{"compound": "clean (110) facet of Mo", "system": "MoO2Cl2 adsorbed on a full inhibitor layer of benzenethiol (bound by PhSH → C6H5S* + ½ H2; 2.0 per nm²), slab cell with a surface area of 1.54 nm²", "method": "rev-vdW-DF2//r2SCAN+rVV10", "remark": "not checked against measurements; the inhibitors move aside, over an unknown barrier", "molecular E_ads, negative for exothermic adsorption [eV]": -1.97}
{"compound": "clean TiN(100) surface", "system": "(1,3-cyclohexadiene)(p-cymene)ruthenium adsorbed on a full inhibitor layer of butanethiol (bound by BuSH → C4H9S* + ½ H2; 5.6 per nm²), less one molecule per cell,, slab cell with a surface area of 1.78 nm²", "method": "rev-vdW-DF2//r2SCAN+rVV10", "remark": "not checked against measurements; the reference layer relaxed to a lower form", "molecular E_ads, negative for exothermic adsorption [eV]": -0.61}
{"compound": "β-Si3N4(0001) with 6.0 Si-H and 6.0 NH per nm²", "system": "tricarbonyl(2,3-dimethylbutadiene)ruthenium adsorbed, 1.50 nm² cell", "method": "ωB97M-V//r2SCAN+rVV10", "remark": "not checked against measurements", "molecular E_ads, negative for exothermic adsorption [eV]": -0.71}
{"compound": "clean (110) facet of W", "system": "bis(cyclopentadienyl)dihydridomolybdenum adsorbed on a full inhibitor layer of aniline (bound by aniline → C6H6N* + ½ H2; 2.7 per nm²), slab cell with a surface area of 1.48 nm²", "method": "rev-vdW-DF2//r2SCAN+rVV10", "remark": "not checked against measurements", "molecular E_ads, negative for exothermic adsorption [eV]": -0.79}
{"compound": "clean (0001) facet of Co", "system": "Mo(CO)6 adsorbed, slab cell with a surface area of 0.84 nm²", "method": "optB88-vdW//r2SCAN+rVV10", "remark": "not checked against measurements; a lower, reacted state exists", "molecular E_ads, negative for exothermic adsorption [eV]": -2.15}
{"compound": "a-InGaZnO4 with a surface OH coverage of 6.9 per nm²", "system": "MoF6 adsorbed, slab cell with a surface area of 1.16 nm²", "method": "ωB97M-V//r2SCAN+rVV10", "remark": "not checked against measurements; a lower, reacted state exists; includes a rearrangement of the surface; one patch of a glass that a learned potential made; the slab has a lower form", "molecular E_ads, negative for exothermic adsorption [eV]": -2.29}
{"compound": "clean (111) facet of Cu", "system": "TiI4 adsorbed, slab cell with a surface area of 0.88 nm²", "method": "r2SCAN+rVV10", "molecular E_ads, negative for exothermic adsorption [eV]": -3.23}
{"compound": "hydroxylated monoclinic ZrO2(-111), with 4.5 bridging OH per nm²", "system": "H2O adsorbed on a full inhibitor layer of ethanol (bound by EtOH + OH* → C2H5O* + H2O; 4.5 per nm²), 1.33 nm² cell", "method": "rev-vdW-DF2//r2SCAN+rVV10", "remark": "r2SCAN+rVV10 missed its lab check on layers' densities and losses", "molecular E_ads, negative for exothermic adsorption [eV]": -1.10}
{"compound": "H-terminated Ge(100)-(2×1), one H per surface dimer atom", "system": "HfCl4 adsorbed, slab cell with a surface area of 1.28 nm²", "method": "ωB97M-V//r2SCAN+rVV10", "remark": "not checked against measurements", "molecular E_ads, negative for exothermic adsorption [eV]": -0.67}
{"compound": "a-Al2O3 with a surface OH coverage of 7.2 per nm²", "system": "(cyclopentadienyl)indium adsorbed on a full inhibitor layer of aniline (bound by aniline + OH* → C6H6N* + H2O; 4.5 per nm²), slab cell with a surface area of 1.11 nm²", "method": "HSE06-D3(BJ)//r2SCAN+rVV10", "remark": "not checked against measurements; one patch of a glass that a learned potential made; the slab has a lower form", "molecular E_ads, negative for exothermic adsorption [eV]": -0.36}
{"compound": "wurtzite CoO(0001) with 5.7 bridging OH per nm² (a model of cobalt's native oxide), carrying the product of MoO2Cl2 → MoO2Cl* + Cl*", "system": "H2 adsorbed, 1.40 nm² cell", "method": "r2SCAN+rVV10", "remark": "not checked against measurements", "molecular E_ads, negative for exothermic adsorption [eV]": -0.14}
{"compound": "clean (111) facet of Ir", "system": "MoF6 adsorbed, slab cell with a surface area of 1.02 nm²", "method": "rev-vdW-DF2//r2SCAN+rVV10", "remark": "this method missed its lab check on desorption; the adsorbed molecule has a nearly broken bond", "molecular E_ads, negative for exothermic adsorption [eV]": -0.31}
{"compound": "disordered RuO2 layer on Ru(0001), with 3.8 OH per nm² (a model of ruthenium's native oxide)", "system": "bis(ethylcyclopentadienyl)ruthenium adsorbed on a full inhibitor layer of pyridine (bound by pyridine → pyridine*; 1.9 per nm²), less one molecule per cell,, 1.57 nm² cell", "method": "r2SCAN+rVV10", "remark": "not checked against measurements; one patch of a glass that a learned potential made", "molecular E_ads, negative for exothermic adsorption [eV]": -1.42}
{"compound": "bare cubic TaN(100), distorted", "system": "MoCl5 adsorbed on a full inhibitor layer of 3-hexyne (bound by hexyne → C6H9* + ½ H2; 3.2 per nm²), slab cell with a surface area of 1.54 nm²", "method": "rev-vdW-DF2//r2SCAN+rVV10", "remark": "not checked against measurements; its electronic state is in doubt; the adsorbed precursor is ionized, so this holds only at about one per cell; the ideal slab's distortion is peculiar to this cell", "molecular E_ads, negative for exothermic adsorption [eV]": -1.41}
{"compound": "dried amorphous SiO2, with strained, exposed Si and 1.4 free OH per nm²", "system": "bis(cyclopentadienyl)ruthenium adsorbed, 1.45 nm² cell", "method": "optB88-vdW//r2SCAN+rVV10", "remark": "not checked against measurements; one patch of a glass that a learned potential made; the slab has a lower form", "molecular E_ads, negative for exothermic adsorption [eV]": -0.94}
{"compound": "clean (110) facet of Ta", "system": "(dimethylamino)trimethylsilane adsorbed, slab cell with a surface area of 1.23 nm²", "method": "r2SCAN+rVV10", "molecular E_ads, negative for exothermic adsorption [eV]": -1.22}